Simulation summary

Ni_i in amorphous Al₂SiO₅, Fermi level at the middle of the band gap; PBEsol on r2SCAN geometries (remark: not checked against measurements; a learned potential made the glass); most stable charge state: 1 e
extra Sc atom in OSG (SiCOH) with a CH3:Si ratio of 1:3, Fermi level at the middle of the band gap; r2SCAN+rVV10 on r2SCAN geometries (remark: not checked against measurements; the glass is a bond-switching model; a higher charge may be more stable); most stable charge state: 1 e
interstitial Ir in a-C:H (36 at.% H), Fermi level at the middle of the band gap; r2SCAN meta-GGA (remark: not checked against measurements; the glass is a bond-switching model; charge or spin leaves the guest in some cells); most stable charge state: 0.00 e
one excess Ir atom in hydrogenated a-SiCN at 21 at.% H, Fermi level at the middle of the band gap; DD-PBE0 on r2SCAN geometries (remark: not checked against measurements; the glass is a bond-switching model; the guest binds to a flaw of the glass in some cells); most stable charge state: 1 e
indium phosphide (space group #216), O_P at the P core of the 30° Shockley partial dislocation, Burgers vector 1/6⟨112⟩, line along ⟨110⟩, glide plane (111), core structure: glide set, with its core atoms paired along the line, one defect per 16.7 Å of line; HSE06 on r2SCAN geometries (remark: not checked against measurements); stable q (core site, EF − EV = Eg/2): -1 e; most stable charge state in the bulk with the Fermi level at mid-gap: 1 e; ε(+1/0) − E_VBM in the bulk: 1.14 eV
La_i in amorphous Na₂Si₂O₅, Fermi level at the middle of the band gap; r2SCAN meta-GGA (remark: not checked against measurements; a learned potential made the glass); most stable charge state: 3 e
silicon (space group #227), Ni substituting for Si at the vacancy-type Frank partial dislocation, Burgers vector 1/3⟨111⟩, line along ⟨110⟩, fault plane (111), core structure: 5/7 ring, with every atom fourfold, one defect per 15.4 Å of line; HSE06 on r2SCAN geometries (remark: not checked against measurements); stable q (core site, EF − EV = Eg/2): 0.00 e; most stable charge state in the bulk with the Fermi level at mid-gap: -1 e; charge transition level ε(0/-2) at the dislocation core, relative to the bulk VBM: 0.84 eV; ε(+1/0) − E_VBM in the bulk: 0.12 eV; ε(0/-1) − E_VBM in the bulk: 0.57 eV; ε(-1/-2) − E_VBM in the bulk: 1.09 eV
Zr dissolved interstitially in amorphous silicon nitride SiN:H with 20% H, Fermi level at the middle of the band gap; HSE06 on r2SCAN geometries (remark: not checked against measurements; the glass is a bond-switching model; no lower charge was tried; the guest binds to a flaw of the glass in some cells); most stable charge state: 0.00 e
aluminum antimonide (space group #216), Zn_Al at the Al core of the 30° Shockley partial dislocation, Burgers vector 1/6⟨112⟩, line along ⟨110⟩, glide plane (111), core structure: glide set, with its core atoms paired along the line, one defect per 17.5 Å of line; HSE06 on r2SCAN geometries (remark: not checked against measurements); stable q (core site, EF − EV = Eg/2): -1 e; most stable charge state in the bulk with the Fermi level at mid-gap: -1 e
SiC (space group F-43m), P on Si's site at the C core of the 90° Shockley partial, Burgers vector 1/6⟨112⟩, line along ⟨110⟩, glide plane (111), core structure: glide set, with the double-period reconstruction, one defect per 12.3 Å of line; HSE06 on r2SCAN geometries (remark: not checked against measurements); stable q (core site, EF − EV = Eg/2): 1 e; most stable charge state in the bulk with the Fermi level at mid-gap: 1 e
an extra Ni atom in amorphous SiOₓ with x = 1.5, Fermi level at mid-gap; DD-PBE0 on r2SCAN geometries (remark: not checked against measurements; the glass is a bond-switching model); most stable charge state: 0.00 e
Ge (space group Fd-3m), C on Ge's site at the 90° Shockley partial, Burgers vector 1/6⟨112⟩, line along ⟨110⟩, glide plane (111), core structure: glide set, with the single-period reconstruction, one defect per 16.1 Å of line; HSE06 on r2SCAN geometries (remark: not checked against measurements; an electronic state is unsure); stable q (core site, EF − EV = Eg/2): 0.00 e; most stable charge state in the bulk with the Fermi level at mid-gap: 0.00 e
W_i in amorphous GeSe, Fermi level at the middle of the band gap; r2SCAN meta-GGA (remark: not checked against measurements; a learned potential made the glass; no lower charge was tried); most stable charge state: 0.00 e
an extra Ni atom in amorphous Si4O5N2, Fermi level at mid-gap; HSE06 on r2SCAN geometries (remark: not checked against measurements; a learned potential made the glass); most stable charge state: 1 e
gallium arsenide (space group #216), aluminum on the gallium sublattice at the As-core 30° Shockley partial dislocation, Burgers vector 1/6⟨112⟩, line along ⟨110⟩, glide plane (111), core structure: glide set, with its core atoms paired along the line, one defect per 16.0 Å of line; HSE06 on r2SCAN geometries (remark: not checked against measurements); stable q (core site, EF − EV = Eg/2): 0.00 e; most stable charge state in the bulk with the Fermi level at mid-gap: 0.00 e
an extra Mg atom in amorphous ZrO2, Fermi level at mid-gap; HSE06 on r2SCAN geometries (remark: not checked against measurements; a learned potential made the glass); most stable charge state: 2 e
extra Ga atom in low-density amorphous SiO₂, Fermi level at the middle of the band gap; PBEsol on r2SCAN geometries (remark: not checked against measurements; the glass is a bond-switching model); most stable charge state: 1 e
W_i in amorphous TiO₂, Fermi level at the middle of the band gap; PBEsol on r2SCAN geometries (remark: not checked against measurements; a learned potential made the glass); most stable charge state: 6 e
GaN (space group P63mc), Cd on Ga's site at the perfect basal screw dislocation, Burgers vector 1/3⟨11-20⟩, line along ⟨11-20⟩, core structure: shuffle set, in the middle of a six-membered ring, one defect per 12.7 Å of line; HSE06 on r2SCAN geometries (remark: not checked against measurements); stable q (core site, EF − EV = Eg/2): -1 e; most stable charge state in the bulk with the Fermi level at mid-gap: -1 e; charge transition level ε(0/-1) at the dislocation core, relative to the bulk VBM: 0.89 eV; ε(0/-1) − E_VBM in the bulk: 0.41 eV
an extra La atom in hydrogenated amorphous silicon carbonitride (SiCN:H) with 21% H, Fermi level at mid-gap; HSE06 on r2SCAN geometries (remark: not checked against measurements; the glass is a bond-switching model; the guest binds to a flaw of the glass in some cells); most stable charge state: 1 e
an extra Tl atom in amorphous Al2O3, Fermi level at mid-gap; DD-PBE0 on r2SCAN geometries (remark: not checked against measurements; a learned potential made the glass); most stable charge state: 1 e
an extra Sn atom in amorphous silicon oxycarbide with 9% C and no H, Fermi level at mid-gap; r2SCAN meta-GGA (remark: not checked against measurements; the glass is a bond-switching model; no lower charge was tried); most stable charge state: 0.00 e
Li_i in amorphous HfAl₂O₅, Fermi level at the middle of the band gap; r2SCAN+rVV10 on r2SCAN geometries (remark: not checked against measurements; a learned potential made the glass); most stable charge state: 1 e
boron arsenide (space group #216), nitrogen on the arsenic sublattice at the B-core 90° Shockley partial dislocation, Burgers vector 1/6⟨112⟩, line along ⟨110⟩, glide plane (111), core structure: glide set, with the double-period reconstruction, one defect per 13.5 Å of line; HSE06 on r2SCAN geometries (remark: not checked against measurements); stable q (core site, EF − EV = Eg/2): 0.00 e; most stable charge state in the bulk with the Fermi level at mid-gap: 0.00 e; charge transition level ε(+1/0) at the dislocation core, relative to the bulk VBM: 0.17 eV
an extra Hf atom in amorphous Si3N4, Fermi level at mid-gap; r2SCAN+rVV10 on r2SCAN geometries (remark: not checked against measurements; a learned potential made the glass; no lower charge was tried; the guest binds to a flaw of the glass in some cells); most stable charge state: 0.00 e
GaSb (space group F-43m), O on Sb's site at the Sb core of the 90° Shockley partial, Burgers vector 1/6⟨112⟩, line along ⟨110⟩, glide plane (111), core structure: glide set, with the double-period reconstruction, one defect per 17.3 Å of line; HSE06 on r2SCAN geometries (remark: not checked against measurements; an electronic state is unsure); stable q (core site, EF − EV = Eg/2): -1 e; most stable charge state in the bulk with the Fermi level at mid-gap: -1 e; ε(+1/-1) − E_VBM in the bulk: 0.39 eV
interstitial Rb in p-OSG (SiCOH), CH3/Si = 2/3, Fermi level at the middle of the band gap; HSE06 on r2SCAN geometries (remark: not checked against measurements; the glass is a bond-switching model); most stable charge state: 1 e
Ni_i in amorphous GeS₂, Fermi level at the middle of the band gap; PBEsol on r2SCAN geometries (remark: not checked against measurements; a learned potential made the glass; the guest binds to a flaw of the glass in some cells); most stable charge state: 0.00 e
interstitial Sc in p-OSG (SiCOH), CH3/Si = 2/3, Fermi level at the middle of the band gap; PBEsol on r2SCAN geometries (remark: not checked against measurements; the glass is a bond-switching model; a higher charge may be more stable); most stable charge state: 1 e